{"formula": "ScZnBi", "sg": "I4/mmm", "xc": "PET-MAD-S 1.6 (machine-learned potential)", "stiffness matrix element C44 [GPa]": 37.19, "Poisson's ratio (Voigt–Reuss–Hill average)": 0.247, "polycrystalline longitudinal elastic wave velocity vl [km s⁻¹]": 3.744, "S-wave velocity of the polycrystalline material [km s⁻¹]": 2.171, "θD from elastic constants [K]": 251.9}
{"formula": "GaPdY", "sg": "P-62m, no. 189", "xc": "PET-MAD-S 1.6 (machine-learned potential)", "volume [Å^3/atom]": 19.6}
{"formula": "BiOF", "sg": "P3m1, no. 156", "xc": "r2SCAN+D3(BJ)", "E_form [eV/atom]": -1.68}
{"formula": "Mn₂CaK₂Te₄", "sg": "Cm, no. 8", "xc": "DFT (r2SCAN)", "density ρ [g/cm3]": 4.055, "mean distance to the closest neighbouring atom [angstrom]": 2.957, "a-axis length [angstrom]": 16.89, "cell length b [angstrom]": 4.471, "c lattice constant [angstrom]": 8.540, "lattice angle β of the conventional cell [deg]": 110.4}
{"formula": "Cu₂Y₂S₅", "sg": "P4₂/m, no. 84", "xc": "DFT (r2SCAN)", "density of states N(E) averaged over approximately EF ± 0.4 eV [states/eV per atom]": 0.300, "stiffness matrix element C11 [GPa]": 109.6, "stiffness matrix element C12 [GPa]": 66.09, "stiffness matrix element C13 [GPa]": 51.23, "stiffness matrix element C33 [GPa]": 171.1, "stiffness matrix element C44 [GPa]": -11.17}
{"formula": "Cu2CdSiSeS3", "sg": "P1", "xc": "SevenNet-l3i5 (machine-learned potential)", "compression modulus [GPa]": 66}
{"formula": "Ni₄Mo", "sg": "R-3m, no. 166", "xc": "MACE-MPA-0 (machine-learned potential)", "compression modulus [GPa]": 215}
{"formula": "Al₃Ga₅TeSe₇", "sg": "P3m1, no. 156", "case": "(0001)-plane biaxial strain: -2.25%, cell clamped out of plane", "xc": "HSE06+D3", "calculated bandgap [eV]": 0.81}
{"formula": "OsS₂Br₁₂", "sg": "C2/m, no. 12", "case": "constrained to the OsSe₂Br₁₂ lattice", "xc": "r2SCAN+rVV10", "mean distance to the closest neighbouring atom [angstrom]": 2.351, "mean S-site bond distance (CN = 3) [angstrom]": 2.254}
{"formula": "InCoTiHf", "sg": "P4mm, no. 99", "case": "under uniaxial strain of -2% in the [110] direction", "xc": "SevenNet-l3i5 (machine-learned potential)", "strain energy Es [meV/atom]": 1.751, "tension-positive uniaxial stress [GPa]": -1.587}
{"formula": "Rb3CoH6", "sg": "Fm-3m", "case": "at 3 GPa", "xc": "DFT (r2SCAN)", "median energy of optical excitations [eV]": 7.639}
{"formula": "MnAlB", "sg": "C2/m", "xc": "DFT (r2SCAN)", "E_form [eV/atom]": -0.20}